First-principles data

Compound & Case & Method & Mean Bader charge of Ca [e] & Mean Bader charge of Zr [e] & Mean Bader charge of O [e] \\
\hline
monoclinic ZrO2, space group P21/c, doped with calcium (6.25% of cation sites) and containing 3.12% compensating oxygen vacancies & epitaxially strained to the (001) plane of the polar phase at +2% biaxial strain, in its own lowest-energy orientation, single Zr30Ca2O62 SQS & r2SCAN+rVV10 & 1.57 & 2.68 & -1.34 \\